DFT results

Calculations on an isolated pair of neutral Ni and W atoms (lowest electronic state found, relative to the separate atoms) with scalar-relativistic LDA (remark: not checked against measurements; lacks spin-orbit coupling, which matters here) yield an interaction energy at a separation of 1.6 Å of 1.337 eV, an interaction energy at a separation of 1.8 Å of -2.767 eV and an interaction energy at a separation of 2 Å of -3.958 eV.

Calculations on the etch step *Ti + *OH + HF(g) → *Ti-F + H2O(g) (HF turning OH into H2O; once the site has reacted with 1 HF) on clean (101) surface of anatase TiO<sub>2</sub> (1.16 nm² surface cell) with RPBE//r2SCAN+rVV10 (remark: not checked against measurements; a better way to the gas may need less) yield a desorption energy of the gaseous reaction product of 0.18 eV.

Calculations on arsenic substituting for phosphorus in zinc blende InP (charge state 0, 1×10²⁰ defects per cm³) with r2SCAN + T-matrix and Boltzmann transport (remark: this method missed its lab check) yield a loss of lattice thermal conductivity (LTC) at room temperature of 34 % and an extra thermal resistivity at room temperature of 8.1 m K/kW.

With ωB97M-V//ωB97X-D3(BJ), we obtain for gaseous MnBr(CO)5 (name: bromopentacarbonylmanganese) an anion relaxation energy (E<sub>relaxed</sub> − E<sub>neutral</sub> geometry) of -0.88 eV.